Simulation summary

* filled skutterudite Os4LaP12, relaxed using the r2SCAN functional: PBEsol + Boltzmann transport with a constant relaxation time (remark: the same calculation in r2SCAN missed its lab check on Hall coefficients for a constant mean free path) ordinary weak-field Hall coefficient at 295 K (negative if electron-like) 15.1 ×10⁻¹⁰ m³/C
* B19 CdMg, structure optimized with r2SCAN, axes chosen so that c > a > b: LAK + Boltzmann transport with a constant relaxation time (remark: the same calculation in r2SCAN missed its lab check on Hall coefficients for a constant mean free path) ordinary weak-field Hall coefficient at 295 K (negative if electron-like) (field along a) 0.130 ×10⁻¹⁰ m³/C, ordinary weak-field Hall coefficient at 295 K (negative if electron-like) (field along b) 1.26 ×10⁻¹⁰ m³/C, ordinary weak-field Hall coefficient at 295 K (negative if electron-like) (field along c) 2.28 ×10⁻¹⁰ m³/C, ordinary weak-field Hall coefficient at 295 K (negative if electron-like) (averaged over directions) 1.22 ×10⁻¹⁰ m³/C
* tetragonal IrTi, relaxed using the r2SCAN functional: LAK + Boltzmann transport with a constant mean free path (remark: the same calculation in r2SCAN missed its lab check; the lattice has imaginary phonons at 295 K in one or more functionals; the mean Hall coefficient's sign depends on the scattering that is assumed) ordinary weak-field Hall coefficient at 295 K (negative if electron-like) (field along a) 0.249 ×10⁻¹⁰ m³/C, ordinary weak-field Hall coefficient at 295 K (negative if electron-like) (field along c) -1.84 ×10⁻¹⁰ m³/C, ordinary weak-field Hall coefficient at 295 K (negative if electron-like) (averaged over directions) -0.449 ×10⁻¹⁰ m³/C
* Li5Sn2 intermetallic (space group #166), relaxed using the r2SCAN functional: HSE06 + Boltzmann transport with a constant mean free path (remark: the same calculation in r2SCAN missed its lab check) ordinary weak-field Hall coefficient at 295 K (negative if electron-like) (field along a) 3.93 ×10⁻¹⁰ m³/C, ordinary weak-field Hall coefficient at 295 K (negative if electron-like) (field along c) 2.39 ×10⁻¹⁰ m³/C, ordinary weak-field Hall coefficient at 295 K (negative if electron-like) (averaged over directions) 3.42 ×10⁻¹⁰ m³/C
* BaAl2Ge2 (barium aluminum germanide) (space group #62), structure optimized with r2SCAN, axes chosen so that c > a > b: LAK + Boltzmann transport with a constant mean free path (remark: the same calculation in r2SCAN missed its lab check; its Fermi surface is small, so slight doping could change this greatly; the mean Hall coefficient's sign depends on the scattering that is assumed; so anisotropic that a polycrystal's value can lie far from the mean) ordinary weak-field Hall coefficient at 295 K (negative if electron-like) (field along a) 309 ×10⁻¹⁰ m³/C, ordinary weak-field Hall coefficient at 295 K (negative if electron-like) (field along b) 54.8 ×10⁻¹⁰ m³/C, ordinary weak-field Hall coefficient at 295 K (negative if electron-like) (field along c) -218 ×10⁻¹⁰ m³/C, ordinary weak-field Hall coefficient at 295 K (negative if electron-like) (averaged over directions) 48.7 ×10⁻¹⁰ m³/C
* AuTl2 intermetallic (space group #140), relaxed using the r2SCAN functional: LAK + Boltzmann transport with a constant mean free path (remark: the same calculation in r2SCAN missed its lab check) ordinary weak-field Hall coefficient at 295 K (negative if electron-like) (field along a) -3.17 ×10⁻¹⁰ m³/C, ordinary weak-field Hall coefficient at 295 K (negative if electron-like) (field along c) -0.922 ×10⁻¹⁰ m³/C, ordinary weak-field Hall coefficient at 295 K (negative if electron-like) (averaged over directions) -2.42 ×10⁻¹⁰ m³/C
* SrPt2Cd4 intermetallic (space group #136), relaxed using the r2SCAN functional: PBEsol + Boltzmann transport with a constant mean free path (remark: the same calculation in r2SCAN missed its lab check; a component's sign depends on the scattering that is assumed) ordinary weak-field Hall coefficient at 295 K (negative if electron-like) (field along a) 0.610 ×10⁻¹⁰ m³/C, ordinary weak-field Hall coefficient at 295 K (negative if electron-like) (field along c) -0.381 ×10⁻¹⁰ m³/C, ordinary weak-field Hall coefficient at 295 K (negative if electron-like) (averaged over directions) 0.279 ×10⁻¹⁰ m³/C
* FeB-type TiSi (space group Pnma), axes b < c < a: r²SCAN + Boltzmann transport with electron-phonon scattering (remark: this method missed its lab check on Hall coefficients for a constant mean free path) ordinary weak-field Hall coefficient at 295 K (negative if electron-like) (field along a) -12.4 ×10⁻¹⁰ m³/C, ordinary weak-field Hall coefficient at 295 K (negative if electron-like) (field along b) -27.3 ×10⁻¹⁰ m³/C, ordinary weak-field Hall coefficient at 295 K (negative if electron-like) (field along c) -0.573 ×10⁻¹⁰ m³/C, ordinary weak-field Hall coefficient at 295 K (negative if electron-like) (averaged over directions) -13.4 ×10⁻¹⁰ m³/C, phonon-limited Hall mobility at 295 K (from the means over directions) 66 cm²/(V s)
* gamma-TiCu (space group P4/nmm): RPBE + Boltzmann transport with electron-phonon scattering (remark: the same calculation in r2SCAN missed its lab check on Hall coefficients for a constant mean free path) ordinary weak-field Hall coefficient at 295 K (negative if electron-like) (field along a) 0.881 ×10⁻¹⁰ m³/C, ordinary weak-field Hall coefficient at 295 K (negative if electron-like) (field along c) 0.579 ×10⁻¹⁰ m³/C, ordinary weak-field Hall coefficient at 295 K (negative if electron-like) (averaged over directions) 0.781 ×10⁻¹⁰ m³/C, phonon-limited Hall mobility at 295 K (from the means over directions) 4.1 cm²/(V s)
* Hg2AsF6 (space group #12), crystal structure from r2SCAN, cell edges a, c, b in order of increasing length: PBEsol + Boltzmann transport with a constant mean free path (remark: the same calculation in r2SCAN missed its lab check; without dispersion, so weakly bound layers or chains may lie too far apart; so anisotropic that a polycrystal's value can lie far from the mean; numerically unsure, as it hardly conducts in one direction) ordinary weak-field Hall coefficient at 295 K (negative if electron-like) (averaged over directions) 27.7 ×10⁻¹⁰ m³/C
* Pd5ZnSe (palladium zinc selenide) (space group #123), relaxed using the r2SCAN functional: LAK + Boltzmann transport with a constant relaxation time (remark: the same calculation in r2SCAN missed its lab check on Hall coefficients for a constant mean free path; a component's sign depends on the scattering that is assumed) ordinary weak-field Hall coefficient at 295 K (negative if electron-like) (field along a) 5.26 ×10⁻¹⁰ m³/C, ordinary weak-field Hall coefficient at 295 K (negative if electron-like) (field along c) 5.80 ×10⁻¹⁰ m³/C, ordinary weak-field Hall coefficient at 295 K (negative if electron-like) (averaged over directions) 5.44 ×10⁻¹⁰ m³/C
* FeB-type PtY, r2SCAN-optimized geometry with lattice parameters b < c < a: r²SCAN + Boltzmann transport with a constant relaxation time (remark: this method missed its lab check on Hall coefficients for a constant mean free path; a component's sign depends on the scattering that is assumed) ordinary weak-field Hall coefficient at 295 K (negative if electron-like) (field along a) 1.76 ×10⁻¹⁰ m³/C, ordinary weak-field Hall coefficient at 295 K (negative if electron-like) (field along b) -0.049 ×10⁻¹⁰ m³/C, ordinary weak-field Hall coefficient at 295 K (negative if electron-like) (field along c) 1.48 ×10⁻¹⁰ m³/C, ordinary weak-field Hall coefficient at 295 K (negative if electron-like) (averaged over directions) 1.06 ×10⁻¹⁰ m³/C
* Y2Rh3Ge (yttrium rhodium germanide) (space group #166), relaxed using the r2SCAN functional: LAK + Boltzmann transport with a constant relaxation time (remark: the same calculation in r2SCAN missed its lab check on Hall coefficients for a constant mean free path; so anisotropic that a polycrystal's value can lie far from the mean) ordinary weak-field Hall coefficient at 295 K (negative if electron-like) (field along a) -1.47 ×10⁻¹⁰ m³/C, ordinary weak-field Hall coefficient at 295 K (negative if electron-like) (field along c) 2.91 ×10⁻¹⁰ m³/C, ordinary weak-field Hall coefficient at 295 K (negative if electron-like) (averaged over directions) -0.006 ×10⁻¹⁰ m³/C
* thallium monosulfide (TlS) (space group #166), relaxed using the r2SCAN functional: PBEsol + Boltzmann transport with a constant mean free path (remark: the same calculation in r2SCAN missed its lab check; without dispersion, so weakly bound layers or chains may lie too far apart; it has a gap, or nearly one, in some functional, so may be no metal; so anisotropic that a polycrystal's value can lie far from the mean) ordinary weak-field Hall coefficient at 295 K (negative if electron-like) (field along a) -34.7 ×10⁻¹⁰ m³/C, ordinary weak-field Hall coefficient at 295 K (negative if electron-like) (field along c) -71.8 ×10⁻¹⁰ m³/C, ordinary weak-field Hall coefficient at 295 K (negative if electron-like) (averaged over directions) -47.1 ×10⁻¹⁰ m³/C
* MoSi2-type Ni2Ta, relaxed using the r2SCAN functional: r²SCAN + Boltzmann transport with a constant relaxation time (remark: this method missed its lab check on Hall coefficients for a constant mean free path; the lattice has imaginary phonons at 295 K in one or more functionals) ordinary weak-field Hall coefficient at 295 K (negative if electron-like) (field along a) 2.69 ×10⁻¹⁰ m³/C, ordinary weak-field Hall coefficient at 295 K (negative if electron-like) (field along c) 2.20 ×10⁻¹⁰ m³/C, ordinary weak-field Hall coefficient at 295 K (negative if electron-like) (averaged over directions) 2.53 ×10⁻¹⁰ m³/C
* SrNi4Sn2 intermetallic (space group #140), relaxed using the r2SCAN functional: PBEsol + Boltzmann transport with a constant relaxation time (remark: the same calculation in r2SCAN missed its lab check on Hall coefficients for a constant mean free path) ordinary weak-field Hall coefficient at 295 K (negative if electron-like) (field along a) -1.22 ×10⁻¹⁰ m³/C, ordinary weak-field Hall coefficient at 295 K (negative if electron-like) (field along c) -2.29 ×10⁻¹⁰ m³/C, ordinary weak-field Hall coefficient at 295 K (negative if electron-like) (averaged over directions) -1.58 ×10⁻¹⁰ m³/C